Computed values

bare rutile SnO₂(110), ordered monolayer of the phosphonic acid C12H24F3O3P (R-PO(OH)2 → RPO3H* + H*, R = 12,12,12-trifluorododecyl, H* on a surface anion), 4.66 molecules per nm², 2 per cell by rev-vdW-DF2 (remark: not checked against measurements; sensitive to the slab's thickness; not every molecule is bonded to the surface) → SAM formation energy per molecule vs the unfunctionalized surface and gas-phase precursor (negative if exothermic) -3.44 eV, monolayer formation energy per unit area from the uncoated surface and the gas (negative if favourable) -16.0 eV/nm²